Simulation summary

optPBE-vdW predicts that Fe2P2O7 [C2/m] has a magnetic moment of 0.73 μB per atom. r2SCAN gives Si(Li)× in monoclinic Li₄Ca₃Si₂N₆ [No. 12] (30 atoms/cell) a mean outward shift of the defect site's first shell of neighbours of -0.045 Å and a largest shift of a host atom of 0.630 Å.